First-principles data

[LDA] Y-Ta-Pt-Sn compound YTaPt₂Sn₂ (space group I4̄2d), compare: mixture: V0 (LDA) = 20.96 A^3/atom, E_form calculated within the LDA = -0.865 eV per atom
[LDA] iridium osmium telluride IrOs₂Te₆ (space group Pnma), compare: mixture: V0 (LDA) = 22.97 A^3/atom, E_form calculated within the LDA = -0.149 eV per atom
[LDA] LiGa2 (space group P63/mmc), compare: mixture: V0 (LDA) = 15.99 A^3/atom, E_form calculated within the LDA = -0.277 eV per atom
[LDA] rubidium bismuth oxide RbBiO₃ (space group Pm3̄m), compare: structure: V0 (LDA) = 14.79 A^3/atom, E_form calculated within the LDA = -1.350 eV per atom
[LDA] gallium oxide Ga₃O₄ (space group C2/m), compare: mixture: V0 (LDA) = 12.61 A^3/atom, E_form calculated within the LDA = -2.058 eV per atom
[LDA] lithium nickel silicide Li₂NiSi (space group F4̄3m), compare: mixture: V0 (LDA) = 10.77 A^3/atom, E_form calculated within the LDA = -0.435 eV per atom